Within r2SCAN, MoN [Cmc21] is found to have a net magnetic moment μ of 0.00 μB/atom.
Within r2SCAN, MgTe [F-43m] is found to have a net magnetic moment μ of 0.00 μB/atom.